{"compound": "simulation model 2 of a non-crystalline SiO2 layer over non-crystalline InGaZnO4", "system": "O vacancy with added F (charge +1; 3.5 Å into the amorphous InGaZnO4 from the interface; nearest its centre are F at 0.0 Å, Ga at 2.1 Å and Zn at 2.1 Å) in a stack", "method": "PBEsol on HSE06 geometries", "remark": "atoms' shifts narrowly missed their lab check; one small model of the interface", "initial-state O 1s binding-energy shift caused by the defect (one atom 3.0 Å from the defect's centre, the higher in value of 2 sorts there) [eV]": 0.38, "initial-state O 1s binding-energy shift caused by the defect (one atom 3.2 Å from the defect's centre) [eV]": 0.22, "initial-state O 1s binding-energy shift caused by the defect (one atom 3.3 Å from the defect's centre, the lower in value of 2 sorts there) [eV]": 0.32, "initial-state O 1s binding-energy shift caused by the defect (one atom 3.3 Å from the defect's centre, the higher in value of 2 sorts there) [eV]": 0.45, "initial-state O 1s binding-energy shift caused by the defect (mean over 2 atoms 3.4 Å from the defect's centre, the 3rd highest in value of 3 sorts there) [eV]": 0.31, "initial-state O 1s binding-energy shift caused by the defect (one atom 3.4 Å from the defect's centre, the 2nd highest in value of 3 sorts there) [eV]": 0.36}